Simulation summary

formula & functional & interfacial energy per unit area (γ_int) [J m⁻²] \\
\hline
SrSi deposited on Si(110), with segregated Ge & r2SCAN & 0.53 \\
Er₃Si₅ deposited on Cd₂SeTe(110) & r2SCAN & -0.32 \\
ErSi deposited on Si(001), with segregated Sn & r2SCAN & 0.99 \\
TaV₂ deposited on In₂AsP(110) & r2SCAN & -0.08 \\